ordered Hf₀.₅Ti₀.₅S₃ (space group Pm) was studied in vdW-DF-C09 (remark: doubtful: it includes the strain energy of another functional's geometry), where its mixing enthalpy with respect to P21/m HfS₃ and P21/m TiS₃ equals 10.06 meV/atom.